Calculated properties

Crystal, Space group, Case, expt., Functional, Remark, Result
monoclinic N2 S2 Sr5, C2/m, -, -, optB88-vdW, -, calculated direct band gap 0.922 eV
rhombohedral Al3 Ga2 N5, R3m, "neutral nitrogen vacancy (site 5 of 5), 40-site supercell", -, N12, "doubtful: the moment doesn't fit the electron count, so bands are partly filled on this k-mesh", net magnetic moment of the simulation cell (spin only) 0.562 μB; highest spin magnetic moment among all atomic sites 0.032 μB
orthorhombic Co1 Ge2 Y1(100) surface, Cmcm, 8.2 Å slab, -, HSE06, -, work function Φ 3.84 eV
orthorhombic Al3 As3 Ga2 Sb2(100) surface, Imm2, 8.3 Å slab, -, HLE17, -, VBM depth below vacuum 6.03 eV
tetragonal Co4 Hf5 Zr1, P4/mmm, -, -, PBEsol, -, formation energy -0.30 eV/atom
tetragonal As4 Ca2 Ni3 Pd1, P-4m2, "indium-for-palladium substitution, 1 out of 4", -, PET-OMat-S (machine-learned potential), -, substitution energy 1.31 eV
orthorhombic Ag3 As1 Se4(100) surface, Pmn21, 15.9 Å slab, -, r2SCAN, -, calculated direct band gap 0.815 eV
cubic Al1 Cu1 Ir1 Ti1, F-43m, -, -, r2SCAN+D3(BJ)-ATM, -, average DOS within approximately ±0.2 eV of the Fermi level 0.775 states/eV per atom; Fermi velocity averaged over the Fermi surface 2.955 10⁵ m/s
orthorhombic C2 Cr3, Cmcm, "tungsten-for-chromium substitution (site 1 of 2), 1 out of 18", -, PBEsol, -, substitution energy 0.87 eV
tetragonal Mg2 Pd1 Zn5, I4/mmm, "manganese-for-magnesium substitution, 1 out of 8", -, r2SCAN+rVV10, -, substitution energy -0.09 eV
tetragonal Pd2 Si2 Zr1, I4/mmm, -, -, optPBE-vdW, -, average DOS within approximately ±0.4 eV of the Fermi level 0.520 states/eV per atom
monoclinic Ir1 La3 Pt1, C2/m, -, -, r2SCAN, -, average volume per atom 31.1 Å³ per atom
Sc3HfC2S2, P3m1, "P substituting for S (next to 3 Hf and 3 Sc), 1 in 8", -, HSE06, -, substitution energy 1.20 eV
hexagonal Hf1 Mo1 N3 Zr1, P-6m2, "tantalum-for-zirconium substitution (site 1 of 2), 1 out of 8", -, LDA, doubtful: it includes the strain energy of another functional's geometry, substitution energy 0.98 eV
SnSi3Ge2C2, Pm, -, -, PBEsol, -, average volume per atom 15.5 Å³ per atom
Au7Cu2, P-62m, "(10-10) surface, 13.3 Å film", -, HSE06, -, average DOS within approximately ±0.2 eV of the Fermi level 0.268 states/eV per atom
tetragonal Ba1 Ce2 S5 Zn1, I4/mcm, -, -, vdW-DF2, -, highest spin magnetic moment among all atomic sites 0.964 μB
hexagonal N6 Nb1 Ta2 V3, P-6, "neutral niobium on the tantalum site (site 1 of 2), 36-atom supercell, referenced to the pure elements", -, HSE06, doubtful: it includes the strain energy of another functional's geometry, E_f 0.10 eV
rhombohedral As3 Bi4, R-3m, "neutral carbon interstitial, 28-site supercell", -, HSE06, -, average DOS within approximately ±0.4 eV of the Fermi level 0.435 states/eV per atom
At4 Ba4 Pb1, -, "(001) thin film, thickness ≈ 11 Å, indices referred to the ordered cell", -, WC, -, E_vac − E_CBM 2.87 eV
Ni7Sn, P-6m2, "Au substituting for Ni (site 1 of 3), 1 in 21", -, PET-OMat-S (machine-learned potential), -, substitution energy -0.09 eV
2H delafossite CuAlO2(10-10) surface, -, 12.3 Å slab, -, PET-OMAD-S (machine-learned potential), -, surface energy γ 1.04 J m⁻²
monoclinic Au3 Cu4 Rh1, C2/m, -, -, PBEsol, doubtful: it relaxed to a cell whose proportions differ from the given one's by over 8%, wavenumber of the lowest-lying optical phonon at the Brillouin zone centre (negative if imaginary) 81.40 cm⁻¹
cubic Ru1 V15, Pm-3m, -, -, HISS, -, average DOS within approximately ±0.4 eV of the Fermi level 1.140 states/eV per atom
rhombohedral K1 Li1 Sb1 Tl1(11-20) surface, R3m, 9.4 Å slab, -, LDA, -, E_vac − E_CBM 3.19 eV
trigonal Mo1 S3 Se1 Ta1, P-3m1, "neutral selenium vacancy, 36-site supercell", -, rev-vdW-DF2, -, average DOS within approximately ±0.4 eV of the Fermi level 0.300 states/eV per atom
triclinic Cr1 Nb1 Pt14, P-1, -, -, PBEsol, -, mass per unit volume 19.96 g cm⁻³; average nearest-neighbor distance ⟨dNN⟩ 2.717 angstrom; a 4.799 angstrom; b-axis lattice constant 7.295 angstrom; c lattice constant 7.333 angstrom; average nearest-neighbor distance around Nb (CN = 12) 2.753 angstrom
tetragonal As1 Ca1 K1, P4/nmm, "neutral arsenic vacancy, 24-atom supercell, referenced to the pure elements", -, PET-OMat-S (machine-learned potential), -, E_f 3.45 eV
Fe5CoGe6, P2/m, "Si substituting for Ge (next to 2 Co and 4 Fe), 1 in 12", -, MACE-MPA-0 (machine-learned potential), -, substitution energy -0.42 eV
triclinic Se5 Ti3, P-1, "neutral selenium vacancy (site 4 of 5), 32-site supercell", -, r2SCAN, -, "avg. 1NN radial relaxation around the defect (+ outward, − inward) 0.283 angstrom; maximum change in position of a host atom 0.408 angstrom"
rhombohedral N4 Zr3(11-20) surface, R-3m, 6.8 Å slab, "bulk N4 Zr3 (cubic (c-N4 Zr3), I-43d): band gap 1.6 eV", HISS, -, calculated direct band gap 2.633 eV
double perovskite Sr2YTaO6, -, "ruthenium-for-tantalum substitution, 1 out of 4", -, r2SCAN, doubtful: two programs disagree under PBEsol, highest spin magnetic moment among all atomic sites 1.810 μB